DFT results

NaGdAu14Se16 [C2/m], (111) surface; r2SCAN+rVV10; surface energy 0.6 J/m2
NiRhPt2 [P4/mmm], (100) face; r²SCAN; surface energy 2.2 J/m2
orthorhombic bismuth niobate, (121) face; r²SCAN; surface energy 0.7 J/m2
polytetrafluoroethylene [Pnma], (101) face; r2SCAN+rVV10; surface energy 0.1 J/m2